DFT results

* tetragonal Y₂CuZnSb₂O₂ in P4̄m2: MACE-MPA-0 (machine-learned potential) volume 19.6 Å³ per atom
* LaBi2O4Br in P4/mmm, -1.6% uniaxial strain along [100]: PBEsol (remark: without LO-TO splitting) top optical phonon 504 cm⁻¹